DFT results

nitrogen substituting for oxygen near the interface of amorphous SiO$_{2}$ on amorphous InGaZnO$_{4}$, depth in a-InGaZnO$_{4}$ = 1.3 Å, relative to interface 1 by TASK (remark: one site in one model; a metastable level in HSE06; includes a wider rearrangement of the stack; an unsure charge correction; its depth differs with its charge; the same calculation in HSE06 missed its lab check) => transition level above valence band of amorphous InGaZnO4 (+7/+6) 1.17 eV, transition level above valence band of amorphous InGaZnO4 (+4/+3) 1.01 eV, transition level above valence band of amorphous InGaZnO4 (+2/+1) 1.13 eV
carbon substituting for oxygen together with added fluorine near the amorphous HfO$_{2}$/amorphous InGaZnO$_{4}$ interface, depth in a-InGaZnO$_{4}$ = 6.1 Å, relative to interface 1 by TASK (remark: one site in one model; a metastable level in HSE06; includes a wider rearrangement of the stack; the same calculation in HSE06 missed its lab check) => transition level above valence band of amorphous InGaZnO4 (+4/+3) 0.22 eV
N-decorated O vacancy near the interface of amorphous Al$_{2}$O$_{3}$ on amorphous InGaZnO$_{4}$, depth in a-Al$_{2}$O$_{3}$ = 2.0 Å, relative to interface 2 by hybrid DFT (HSE06) (remark: one site in one model; this method missed its lab check) => transition level above valence band of amorphous InGaZnO4 (+1/0) 1.95 eV